rev-vdW-DF2 gives benzotriazole adsorbed on Ru(0001), with a quarter layer of O in hcp hollows (2×2) (molecular adsorbate, areal density 0.99 nm⁻²) a shortest bond from adsorbate N to surface Ru of 2.06 Å.